Simulation summary

Within HSE06, Zn on the Ga site (Zn_{Ga}) in GaN (charge 0, spin 1/2, about Cs symmetry, nucleus: Ga with 4 N at 1.93 to 1.96 Å, 4.62 Å from the atom with the most spin, mean of 2 alike) is found to have a ⁶⁹Ga quadrupolar coupling constant CQ of -7.13 MHz, a η_EFG of 0.42, a ∫(ρ↑ − ρ↓) dV over the atom's Voronoi cell of 0.000 electrons, a s-orbital spin population in the atom's PAW sphere of -0.001 electrons and a d contribution to the site's PAW-sphere spin magnetisation of 0.002 electrons.